Computed values

| crystal | space group | system | method | result |
|---|---|---|---|---|
| 2H-CuAlO2 | P63/mmc | -3.6% biaxial strain in the (11-20) plane, other dimensions held | r2SCAN+D3(BJ)-ATM | E_strain 49.47 meV per atom; mean in-plane normal stress in the tension-positive convention -24.46 GPa |
| Sn2O3 | P21/c | on the lattice of Pb2O3 | BLYP | theoretical E_g (direct) 1.435 eV |